Computed values

HSE06 on r2SCAN geometries run on glassy InGaZnO4, O atom (of those within 4 Å) whose 1s level changes most at an O vacancy (charge 0) (remark: such values missed their lab check; a learned potential made the glass; some sites may ionize in a larger cell; some sites include a lasting rearrangement of the glass) finished: unsigned ¹⁷O QCC (C_Q), avg. of the 6 O(2 In, 1 Ga) sites = 4.44 MHz, size of the quadrupole coupling C_Q of ¹⁷O (mean over the 8 sites where it's bonded to 2 In, 1 Ga and 1 Zn) = 3.13 MHz, unsigned ¹⁷O QCC (C_Q), avg. of the 3 O(2 In, 2 Zn) sites = 2.71 MHz, unsigned ¹⁷O QCC (C_Q), avg. of the 3 O(3 In, 1 Ga) sites = 2.66 MHz, unsigned ¹⁷O QCC (C_Q), avg. of the 4 O(1 In, 2 Ga) sites = 5.31 MHz, size of the quadrupole coupling C_Q of ¹⁷O (mean over the 7 sites where it's bonded to 1 In, 1 Ga and 1 Zn) = 4.89 MHz